First-principles data

| Formula | Symmetry | Case | Functional | Remark | Result |
|---|---|---|---|---|---|
| junction between InxAl1−xN (x = 0.3125) and AlxGa1−xN (x = 0.125), pseudomorphic on GaN(0001) | - | - | HSE06 + spin-orbit coupling | the electron barrier from the first layer into the second missed its lab check | calculated energy gap of In0.3125Al0.6875N 3.204 eV |
| TiV2Ru3 | P4/mmm, No. 123 | - | r2SCAN meta-GGA | - | unsigned quadrupole coupling constant (QCC) of V 1.39 MHz; highest V NQR frequency 0.298 MHz |
| AuPI3 | P-1, No. 2 | 197Au Mössbauer spectrum | r2SCAN+rVV10 | - | quadrupole splitting (QS) at the Au site 2.12 mm/s; EFG tensor eigenvalue V_zz for Au 19.4 ×10²¹ V/m²; (V_xx − V_yy)/V_zz at the Au site 0.44 |
| SrO2 | Pnma, No. 62 | p-type conduction | HSE06 + spin-orbit coupling | - | Seebeck coefficient at 900 K and a carrier concentration of 1e+19 cm⁻³ 657 μV/K |